DFT results

CaSrSiGeN2 (Pm) was studied in HSEsol (remark: doubtful: it includes the strain energy of another functional's geometry), where its energy of mixing from SrCaGe2N2 and SrCaSi2N2 in the P21/m structure equals 13.45 meV/atom.